DFT results

Task: estimate the r2SCAN+rVV10 result for KOs2O5(OH) [Cc].
Answer: site magnetic moment (max.) 0.98 Bohr magnetons, magnetic polarization J 0.00 T and ferromagnetic stabilization energy relative to the lowest competing magnetic order -112 meV per magnetic atom

Q: What does r2SCAN give for CrMnPt₂ [P4/mmm]?
A: The site magnetic moment (max.) is 3.91 Bohr magnetons, the magnetic polarization J is 0.15 T, the absolute DOS spin polarization at EF is 61 % and the ferromagnetic stabilization energy relative to the lowest competing magnetic order is -398 meV per magnetic atom.

Q: What does r2SCAN give for CoO₆Sr₃Zn [R3̄c] (remark: the magnetic order is undecided)?
A: The site magnetic moment (max.) is 0.84 Bohr magnetons and the magnetic polarization J is 0.08 T.

Task: estimate the PBE result for AlBe₂CrO₅ [Cc].
Answer: site magnetic moment (max.) 2.38 Bohr magnetons, magnetic polarization J 0.45 T and ferromagnetic stabilization energy relative to the lowest competing magnetic order 1 meV per magnetic atom

Q: What does PBE give for Fe₅Rh₃ [Im3̄m]?
A: The site magnetic moment (max.) is 3.10 Bohr magnetons, the magnetic polarization J is 1.99 T, the absolute DOS spin polarization at EF is 62 % and the ferromagnetic stabilization energy relative to the lowest competing magnetic order is 65 meV per magnetic atom.

Task: estimate the r2SCAN+U result for CsHMnO₁₀P₃ [C2].
Answer: site magnetic moment (max.) 3.36 Bohr magnetons, magnetic polarization J 0.00 T and ferromagnetic stabilization energy relative to the lowest competing magnetic order -1 meV per magnetic atom

Task: estimate the r2SCAN+U result for hexagonal FeInO₃.
Answer: site magnetic moment (max.) 3.84 Bohr magnetons, magnetic polarization J 0.00 T and ferromagnetic stabilization energy relative to the lowest competing magnetic order -189 meV per magnetic atom

Q: What does r2SCAN give for LaMn [Pm3̄m]?
A: The site magnetic moment (max.) is 4.34 Bohr magnetons, the magnetic polarization J is 0.82 T and the absolute DOS spin polarization at EF is 16 %.

Task: estimate the PBE result for CuF₅Fe [C2/c].
Answer: site magnetic moment (max.) 3.81 Bohr magnetons

Q: What does r2SCAN give for Cu₂Li₃O₄ [C2/m]?
A: The site magnetic moment (max.) is 0.62 Bohr magnetons, the magnetic polarization J is 0.00 T and the ferromagnetic stabilization energy relative to the lowest competing magnetic order is -11 meV per magnetic atom.

Q: What does PBE give for Gd₃Mg₂Na₃S₈ [C2]?
A: The site magnetic moment (max.) is 6.88 Bohr magnetons, the magnetic polarization J is 0.23 T and the ferromagnetic stabilization energy relative to the lowest competing magnetic order is -3.1 meV per magnetic atom.

Task: estimate the r2SCAN result for La₂MgO₆Re [P2₁/c].
Answer: site magnetic moment (max.) 1.28 Bohr magnetons, magnetic polarization J 0.00 T and ferromagnetic stabilization energy relative to the lowest competing magnetic order -456 meV per magnetic atom

Q: What does r2SCAN+U give for CrNaO₈S₂ [C2/m]?
A: The site magnetic moment (max.) is 2.43 Bohr magnetons, the magnetic polarization J is 0.00 T and the ferromagnetic stabilization energy relative to the lowest competing magnetic order is -3 meV per magnetic atom.

Q: What does r2SCAN give for CMoU [R3̄m]?
A: The site magnetic moment (max.) is 0.55 Bohr magnetons, the magnetic polarization J is 0.00 T, the absolute DOS spin polarization at EF is 0.0 % and the ferromagnetic stabilization energy relative to the lowest competing magnetic order is -16.7 meV per magnetic atom.

Task: estimate the r2SCAN result for Mn₇Ni₂Sb₈ [Cm].
Answer: site magnetic moment (max.) 3.91 Bohr magnetons, magnetic polarization J 0.88 T, absolute DOS spin polarization at EF 18 % and ferromagnetic stabilization energy relative to the lowest competing magnetic order 27 meV per magnetic atom

Task: estimate the r2SCAN result for Gd4BiAuO4 [Cmmm].
Answer: site magnetic moment (max.) 6.85 Bohr magnetons, magnetic polarization J 0.00 T and ferromagnetic stabilization energy relative to the lowest competing magnetic order -6.3 meV per magnetic atom